monoclinic CeSe₂Br₂ (space group #12), at 300 K by r2SCAN+rVV10 -> κL 0.79 W/(m·K), kL (no isotope scattering) 0.79 W/(m·K), κ_lat (grain size 100 nm) 0.63 W/(m·K), lattice thermal diffusivity αL 0.61 mm²/s, constant-volume heat capacity 1.29 MJ/(m³ K), mode-heat-capacity-weighted average anharmonic linewidth as a percentage of frequency 3.6
orthorhombic Sc₃O₂F₅ (space group #62), at 300 K by r2SCAN -> κL,a 6.0 W/(m·K), κL along b 3.0 W/(m·K), lattice part of the thermal conductivity along c 4.3 W/(m·K)